Calculated properties

formula  space group  method  remark  result
Y₄PdAg₃  Pmm2, orthorhombic  r2SCAN  -  elastic constant (C44) 25.2 GPa; elastic constant (C55) 2.9 GPa; elastic constant (C66) 35.6 GPa
Ru₃ZnSi₂  P4/mmm, tetragonal  r2SCAN  -  elastic constant (C11) 421 GPa; elastic constant (C12) 178 GPa; elastic constant (C13) 155 GPa; elastic constant (C33) 362 GPa; elastic constant (C44) 102 GPa; elastic constant (C66) 113 GPa
TlV₃O₈  P2₁/m, monoclinic  r2SCAN  -  elastic constant (C46) 3.5 GPa
HoPt2Si  Pnma  r2SCAN  -  elastic constant (C44) 51.4 GPa; elastic constant (C55) 77.9 GPa; elastic constant (C66) 37.9 GPa
Chevrel-phase Mo₃Te₄  -  r2SCAN  -  elastic constant (C11) 61.6 GPa; elastic constant (C12) 20.6 GPa; elastic constant (C13) 28.9 GPa; elastic constant (C33) 50.0 GPa; elastic constant (C44) 29.2 GPa; elastic constant (C14) 19.2 GPa
CsVO2(SeO3)  P21  r2SCAN  -  elastic constant (C44) 17.8 GPa; elastic constant (C55) 13.1 GPa; elastic constant (C66) 11.7 GPa; elastic constant (C15) 3.7 GPa; elastic constant (C25) -2.1 GPa; elastic constant (C35) 1.4 GPa
CaAg₂(CO₃)₂  P-3, trigonal  r2SCAN+rVV10  elastically unstable  elastic constant (C11) 134 GPa; elastic constant (C12) 74.9 GPa; elastic constant (C13) 32.9 GPa; elastic constant (C33) 47.2 GPa; elastic constant (C44) -10.4 GPa; elastic constant (C14) -5.3 GPa
Ag₂PbP₂O₇ (silver lead diphosphate)  P-1, triclinic  r2SCAN  -  elastic constant (C44) 8.2 GPa; elastic constant (C55) 11.1 GPa; elastic constant (C66) 16.5 GPa; elastic constant (C14) 9.4 GPa; elastic constant (C15) 1.8 GPa; elastic constant (C16) -3.1 GPa
Y₈CN₃S₄  R-3m, rhombohedral  r2SCAN  -  elastic constant (C11) 228 GPa; elastic constant (C12) 67.6 GPa; elastic constant (C13) 72.9 GPa; elastic constant (C33) 216 GPa; elastic constant (C44) 96.4 GPa; elastic constant (C14) -16.9 GPa
Sc8As3Se4  C2/m  r2SCAN  -  elastic constant (C46) 0.6 GPa
YIrGe  Pnma  r2SCAN  -  elastic constant (C44) 92.8 GPa; elastic constant (C55) 75.0 GPa; elastic constant (C66) 75.4 GPa
Rb₃NpO₄(OH)₂·3H₂O  C2/c, monoclinic  r2SCAN  -  elastic constant (C44) 9.5 GPa; elastic constant (C55) 10.3 GPa; elastic constant (C66) 11.4 GPa; elastic constant (C15) 5.5 GPa; elastic constant (C25) 0.3 GPa; elastic constant (C35) 8.7 GPa
CaV(PO4)2  C2/m  r2SCAN+U  -  elastic constant (C46) -16.8 GPa
NaBaP₃O₉  P2₁2₁2₁, orthorhombic  r2SCAN  -  elastic constant (C44) 27.6 GPa; elastic constant (C55) 20.8 GPa; elastic constant (C66) 29.4 GPa
TiVMo3  Cmcm  r2SCAN  -  elastic constant (C11) 309 GPa; elastic constant (C12) 156 GPa; elastic constant (C13) 208 GPa; elastic constant (C22) 347 GPa; elastic constant (C23) 155 GPa; elastic constant (C33) 271 GPa
SrAg2InAl  Imm2  r2SCAN  -  elastic constant (C44) 17.8 GPa; elastic constant (C55) 23.9 GPa; elastic constant (C66) 13.7 GPa
CaPt₃Si₂  C2/m, monoclinic  r2SCAN  -  elastic constant (C11) 271 GPa; elastic constant (C12) 117 GPa; elastic constant (C13) 129 GPa; elastic constant (C22) 228 GPa; elastic constant (C23) 112 GPa; elastic constant (C33) 212 GPa
C₅H₁₁CuNO₇S  P2₁, monoclinic  r2SCAN+rVV10  -  elastic constant (C44) 12.5 GPa; elastic constant (C55) 3.0 GPa; elastic constant (C66) 6.1 GPa; elastic constant (C15) -0.5 GPa; elastic constant (C25) 1.9 GPa; elastic constant (C35) 0.6 GPa
Sc₆TeSe₂S₃  C2/m, monoclinic  r2SCAN  -  elastic constant (C44) 81.2 GPa; elastic constant (C55) 50.0 GPa; elastic constant (C66) 33.9 GPa; elastic constant (C15) 15.9 GPa; elastic constant (C25) -4.4 GPa; elastic constant (C35) -14.9 GPa
TmPtAl  Pnma, orthorhombic  r2SCAN  -  elastic constant (C11) 179 GPa; elastic constant (C12) 93.2 GPa; elastic constant (C13) 98.7 GPa; elastic constant (C22) 207 GPa; elastic constant (C23) 102 GPa; elastic constant (C33) 187 GPa
Li₄Zn(NH₂)₆  C222₁, orthorhombic  r2SCAN  -  elastic constant (C44) 16.9 GPa; elastic constant (C55) 13.7 GPa; elastic constant (C66) 15.9 GPa
Ni₂Se₃O₈  C2/c, monoclinic  r2SCAN+U  -  elastic constant (C11) 88.1 GPa; elastic constant (C12) 22.1 GPa; elastic constant (C13) 26.3 GPa; elastic constant (C22) 105 GPa; elastic constant (C23) 22.9 GPa; elastic constant (C33) 110 GPa
NiSe₂ (nickel diselenide)  P-3m1, trigonal  r2SCAN+rVV10  -  elastic constant (C11) 180 GPa; elastic constant (C12) 59.5 GPa; elastic constant (C13) 34.1 GPa; elastic constant (C33) 52.2 GPa; elastic constant (C44) 14.9 GPa; elastic constant (C14) -11.0 GPa
Ti3CN2  Immm  r2SCAN  -  elastic constant (C11) 557 GPa; elastic constant (C12) 135 GPa; elastic constant (C13) 159 GPa; elastic constant (C22) 600 GPa; elastic constant (C23) 139 GPa; elastic constant (C33) 548 GPa